First-principles data

According to r²SCAN + transition-state theory, interstitial H in amorphous InGaZnO4 of low density (5.53 g/cm³) (168-atom sample no. 3) (remark: a learned potential made the glass; the activation energy is too high, to judge by measurements) has a log₁₀(D / cm² s⁻¹) in charge state +1 at 100 °C of -19.6, a log₁₀(D / cm² s⁻¹) in charge state +1 at 200 °C of -15.9, a log₁₀(D / cm² s⁻¹) in charge state +1 at 300 °C of -13.6 and a log₁₀(D / cm² s⁻¹) in charge state +1 at 400 °C of -11.9.